DFT results

Compound, Space group, Method, Width of hyperbolic range [eV], Mean interband ε2 from 800 to 2500 nm
Al1 Co2 La1, P63/mmc, DFT-r2SCAN, 0.00, 35
Au1 C2 S1 Ti4, P-6m2, DFT-r2SCAN, 0.00, 43
Cu1 Rh4 Sc5, P4/mmm, DFT-r2SCAN, 0.00, 40
Ir1 Ni2 Pt1, P4/mmm, DFT-r2SCAN, 0.00, 110